Simulation summary

Formula  Symmetry  Case  Theory  Remark  Result
the reaction HCl* → Cl* + H* on Rh(111) precovered with 7.9 CO per nm²  -  1.01 nm² cell  RPBE//rev-vdW-DF2  not checked against measurements  ΔE_rxn (species adsorbed separately) -0.72 eV
methylated a-SiO2 (SiOCH model) with 2.8 Si-CH3 and 1.4 OH per nm²  -  reaction Ru(tmm)(CO)3 → Ru(tmm)(CO)2* + CO (Ru(tmm)(CO)3 = tricarbonyl(trimethylenemethane)ruthenium) at a full inhibitor layer of 1,3-dimethylimidazol-2-ylidene (bound by IMe + H* → C5H9N2*; 0.7 per nm²), at a gas pressure of 10 Pa, in a 1.45 nm² simulation cell  transition-state theory on rev-vdW-DF2//r2SCAN+rVV10  not checked against measurements; one patch of a glass that a learned potential made; the slab may have a lower form; with estimated vibrations  E_A (Arrhenius) for volatile product desorption at 250 °C 0.15 eV; 250 °C desorption rate constant of the gaseous product, as log10(k/s⁻¹) 12.5
amorphous Al2O3 with 7.2 OH/nm²  -  reaction [C5H7O2]* + HfCl4 → Cl* + [C5H7O2]HfCl3* at a full inhibitor layer of acetylacetone (enol) (bound by Hacac + OH* → C5H7O2* + H2O; 3.6 per nm²), at a gas pressure of 10 Pa, in a 1.11 nm² simulation cell  transition-state theory on optB88-vdW//r2SCAN+rVV10  not checked against measurements; a product has no bond to the surface, and might desorb; an unconfirmed saddle; one patch of a glass that a learned potential made; the slab has a lower form; with estimated vibrations  log10(net TOF / s⁻¹) at 150 °C, without competing reactions -3.7; log10(net TOF / s⁻¹) at 250 °C, without competing reactions -0.5; log10(net TOF / s⁻¹) at 350 °C, without competing reactions 1.3
gaseous HfCl3(NMe3)  -  name: trichloro(trimethylamine)hafnium  ωB97M-V//ωB97X-D3(BJ)  not checked against measurements  ionization energy (adiabatic) 5.36 eV
SbOCl + Cl⁻ channel of DEA to gaseous SbOCl2  -  -  PBE0-D3(BJ)//ωB97X-D3(BJ)  not checked against measurements  reaction threshold energy from thermochemistry at 0 K -1.61 eV
gas-phase dissociative electron attachment e⁻ + HiPr-fmd → CH3CHNCHNHCH(CH3)2⁻ + CH3  -  parent molecule: N,N'-diisopropylformamidine  ωB97M-V//ωB97X-D3(BJ)  not checked against measurements  reaction threshold energy from thermochemistry at 0 K 3.30 eV
gas-phase reaction Hf(NEtMe)(OMe)3 → Hf(NHMe)(OMe)3 + C2H4  -  -  ωB97M-V//PBE0-D3(BJ)  not checked against measurements  single-step enthalpy barrier at 298 K 279.9 kJ mol⁻¹; single-step barrier height in Gibbs free energy at 298 K and 1 bar 282 kJ mol⁻¹; single-step barrier height in Gibbs free energy at 500 K and 1 bar 284 kJ mol⁻¹; single-step barrier height in Gibbs free energy at 700 K and 1 bar 285 kJ mol⁻¹
dissociation step *CCN → *CN + *C on the (111) facet of Ir  -  -  RPBE//rev-vdW-DF2  -  transition-state energy relative to the adsorbed reactant 1.32 eV
amorphous In-Ga-Zn-O (In:Ga:Zn = 2:1:2)  -  Zn atom (bonded to 4 O at 1.90 to 2.04 Å), quenched structure 3, no defects  r2SCAN with semicore states  such values missed their lab check; a learned potential made the glass  ⁶⁷Zn C_Q -18.3 MHz
Mo(HBr)(NH)* → Mo(NH)* + HBr* on the Mo/N-terminated β-Mo2N(001) surface  -  -  optB88-vdW//rev-vdW-DF2  the same calculation in rev-vdW-DF2 missed its lab check  transition-state energy relative to the adsorbed reactant 0.28 eV
gaseous Ru(O2CH)⁺  -  triplet, cation of: (formato)ruthenium  r2SCAN-D4//ωB97X-D3(BJ)  the singlet is spin-contaminated, so the true gap is probably about twice this  singlet–triplet electronic energy gap (E_S − E_T) 0.32 eV
gas-phase electron-impact dissociative ionization Pd(OAc) + e⁻ → OAc⁺ (rearranged) + Pd + 2e⁻  -  -  r2SCAN-D4//ωB97X-D3(BJ)  not checked against measurements  reaction threshold energy from thermochemistry at 0 K 11.03 eV
non-crystalline Ga2O3  -  O atom (neighbours Ga at 1.86 Å (which has 3 O), Ga at 1.93 Å (5 O), Ga at 1.95 Å (6 O); 2.8 Å from the defect) at an O vacancy holding one H (charge 0; as H on metal; the missing O was bonded to 3 Ga; nearest metals Ga at 1.7 Å, Ga at 1.8 Å, Ga at 1.9 Å, Ga at 3.3 Å and Ga at 3.3 Å)  HSE06 on r2SCAN geometries  not checked against measurements; a learned potential made the glass; this form is never the stable one in HSE06  oxygen-17 isotropic hyperfine coupling (HFC) -69.0 MHz; smallest-magnitude principal value of the ¹⁷O hyperfine tensor -54.0 MHz; principal ¹⁷O HFCC (middle in magnitude) -55.0 MHz; ¹⁷O HFC tensor principal value of greatest magnitude -97.0 MHz
bare Ru(0001)  -  C atom (bonded to H, 2 C and Pt; one of 2 alike) of intact adsorbed Pt(MeCp)Me3, coverage 0.99 per nm²  PBEsol ΔSCF on r2SCAN+rVV10 geometries  its lab check passed, but had no case like this; partly dissociated, with a bond stretched by over 18%; at best metastable, as a reacted form is lower  C 1s core-level binding energy (CLBE, Fermi-level reference, aligned to one measured peak) 284.33 eV
Ti(N(CH3)2)3Cp adsorbed on Si-terminated TiSi(210) (axes b < c < a)  -  -  optB88-vdW//rev-vdW-DF2  the same calculation in rev-vdW-DF2 missed its lab check  formation energy E_f with respect to Ti(N(CH3)2)3Cp(g) -1.34 eV; formation energy taking Ti(s), CH4(g), NH3(g) and H2(g) as the reference states 7.71 eV
substrate-free Hf0.5Zr0.5O2 film with a thickness of 8 cation layers, cut parallel to the (011) plane of the polar Pca21 crystal  -  polarization along c, alternating Hf and Zr planes, 1×2 supercell, 1 O²⁻ moved from the negative to the positive surface per 75 Å² cell  r2SCAN+rVV10  not checked against measurements  bulk-referenced out-of-plane strain between cation planes 1 and 2 (labeled from the face with positive bound polarization charge) -16.7 %; bulk-referenced out-of-plane strain between cation planes 2 and 3 (labeled from the face with positive bound polarization charge) 5.0 %; bulk-referenced out-of-plane strain between cation planes 3 and 4 (labeled from the face with positive bound polarization charge) -2.4 %; bulk-referenced out-of-plane strain between cation planes 4 and 5 (labeled from the face with positive bound polarization charge) 1.3 %; bulk-referenced out-of-plane strain between cation planes 5 and 6 (labeled from the face with positive bound polarization charge) -1.9 %; bulk-referenced out-of-plane strain between cation planes 6 and 7 (labeled from the face with positive bound polarization charge) 5.1 %
amorphous Si3N4 with 4.3 NH2 and 4.3 NH per nm²  -  reaction N-H* + SiH3(NiPr2) → N-SiH2(NiPr2)* + H2 (SiH3(NiPr2) = (diisopropylamino)silane), 1.16 nm² cell  rev-vdW-DF2//r2SCAN+rVV10  not checked against measurements; its edge-sharing tetrahedra may be unusually reactive; one patch of a glass that a learned potential made; the slab has a lower form  E(adsorbed products) − E(separated reactants) -0.83 eV; reaction energy to the fully separated products, referenced to the separated reactants -0.80 eV; ΔE, separated reactants → separated products, annealed surface -1.03 eV; reaction energy for desorption of the gaseous product 0.03 eV
InGaZnO4 in a low-density amorphous state at 5.24 g/cm³  -  In atom (with a share of the trapped electrons; neighbours O at 2.10, 2.20 and 2.29 Å; nearest metal In at 2.74 Å; 4.5 Å from the defect) at interstitial H (charge -1; as a hydroxyl; nearest metals Zn at 2.6 Å, In at 2.7 Å, In at 2.7 Å, Ga at 3.0 Å and Ga at 3.3 Å)  HSE06 ΔSCF on r2SCAN geometries  not checked against measurements; a learned potential made the glass; metals trap two of the electrons, and in HSE06 such forms are almost never as stable as charge +1; includes a lasting rearrangement of the glass; without the cell's charged background, about 0.2 eV higher per unit of positive charge  In 3d core-level shift (CLS) from the mean In binding energy in the pristine film -0.61 eV
SiO2/Si3N4 stack  -  N atom (bonded to 3 Si at 1.73 to 1.79 Å; 4.9 Å from the defect's centre; 3.1 Å into the amorphous Si3N4 from the interface) at an O vacancy (charge 0; 0.4 Å into the amorphous Si3N4 from the interface) in a stack  r2SCAN ΔSCF on HSE06 geometries  atoms' shifts narrowly missed their lab check; one small model of the interface  E_B(N 1s, with defect) − E_B(N 1s, same atom without defect) -0.03 eV
initially bare Cu(111), after adsorbing 4.6 S per nm²  -  0.66 nm² cell  r2SCAN+rVV10  -  number of broken back bonds per cell 0.0
Rh3Sc  Pm-3m  -  r2SCAN  not checked against measurements  Sc s-state weight in the summed PDOS at E_F 7 %; Sc d-orbital share of the PDOS at E_F 12 %; Rh s-state weight in the summed PDOS at E_F 5 %; Rh p-state weight in the summed PDOS at E_F 4 %; Rh d-orbital share of the PDOS at E_F 71 %
Cl adsorbed on clean Ni(111), coverage 6.4 nm⁻²  -  cell area 0.62 nm²  RPBE//r2SCAN+rVV10  its electronic state is in doubt; r2SCAN+rVV10 missed its lab check on level shifts  surface work function 5.02 eV; change in work function from the unmodified surface 0.10 eV
bare C54-TiSi2(001)  -  Mo atom (in F4Mo; bonded to 4 F, and to 2 Si of the surface) of reacted MoF6 (split into F4Mo (on Si and Ti) and 2 × F (on Ti)), coverage 0.64 per nm²  RPBE ΔSCF on r2SCAN+rVV10 geometries  its lab check passed, but had no case like this; the thin slab distorts; the surface is metastable, as it has a lower form; its calibration, in a metal, may not carry over; other products may be lower; less sure for a transition metal in a compound  Mo 3d5/2 core-level binding energy (CLBE, Fermi-level reference, aligned to one measured peak) 229.01 eV
Ta at the Σ7 [-111] symmetric tilt boundary with a (321) boundary plane in bcc Mo  -  solute at its minimum-energy site, area per solute 0.93 nm²  r2SCAN  -  distance from the Ta solute to the nearest Mo atom 2.76 angstrom; net Bader charge of the Ta solute 0.66 e; V_Voronoi of the Ta solute 18.7 Å³